Calculated properties

| crystal | space group | method | remark | N(E) within ~0.4 eV of E_F [states/eV per atom] |
|---|---|---|---|---|
| VSn3S3Se5 | Pm, No. 6 | r2SCAN+rVV10 | doubtful: the average over energy may be far from the value at the Fermi level itself, and can even change the other way | 0.239 |